Computed values

Task: estimate the LAK result for AlB2-type chromium diboride (+2.25% [1-100]/[11-20] shear strain).
Answer: magnetic moment 0.72 Bohr magnetons per atom

Task: estimate the AM05 result for Pt2Si3 in P63/mmc.
Answer: average volume per atom 15.7 Å^3/atom

Q: What does HSE give for AgKCsAs in Ama2?
A: The CBM effective mass is 0.26 m_0.

Task: estimate the GW (G₀W₀@r2SCAN) result for PbCaSr$_{2}$Te$_{4}$ in P2/m (uniaxially strained by +1.5% along [001]).
Answer: theoretical E$_{g}$ (direct) 3.077 eV